{"formula": "diamond cubic Si", "case": "Au–Te complex (Au_Si–Te_Si), charge +1, spin 1, about C3v symmetry, nucleus: Si with 3 Si at 2.32 to 2.34 Å and 1 Au at 2.40 Å, 2.4 Å from the atom with the most spin, mean of 3 alike", "xc": "PBEsol on HSE06 geometries", "remark": "the ground state is unsure; the isotropic part lacks core polarization", "isotropic hyperfine constant a(²⁹Si) [MHz]": -29.7, "²⁹Si dipolar hyperfine coupling T (A∥ = a_iso + 2T) [MHz]": -11.7}
{"formula": "amorphous indium gallium oxide with an atomic In:Ga ratio of 2:1", "case": "O atom (bonded to 3 In and 1 Ga; 3.70 Å from the defect) at interstitial H (charge -1; as a hydroxyl; nearest metals In at 2.6 Å, In at 2.6 Å, In at 2.6 Å, Ga at 2.8 Å and In at 2.9 Å)", "xc": "HSE06 on r2SCAN geometries", "remark": "such values missed their lab check; a learned potential made the glass; it may ionize in a larger cell; metals trap two of the electrons, and in HSE06 such forms are almost never as stable as charge +1", "¹⁷O quadrupole coupling constant (C_Q) [MHz]": 2.97}